Simulation summary

| compound | space group | case | experimental value | method | remark | theoretical VBM–CBM gap [eV] |
|---|---|---|---|---|---|---|
| B1 BaTe | - | - | - | HSE06@PBE | - | 2.30 |
| In2S2Se | Cc | (001) biaxial strain, ε = -3% | - | DFT-PBEsol | doubtful: the gap is so narrow that the bands may be crossed or inverted | 0.10 |
| cubic SrTiO3 | - | (001) biaxial strain, ε = +1% | unstrained SrTiO3 (Pm-3m): band gap 3.2 eV (bulk) | DFT-PBEsol | - | 1.76 |
| LiMg2 | P-3m1 | +1.5% strain applied along the [11-20] axis | - | DFT-PBEsol | - | 0.00 |